Calculated properties

tetragonal ScNbO4 in P-4m2, tetragonal by GGA-PBE (remark: doubtful: it includes the strain energy of another functional's geometry) → formation energy -2.93 eV/atom
tetragonal HfTaC2 in P4/mmm, tetragonal by r²SCAN → formation energy -0.96 eV/atom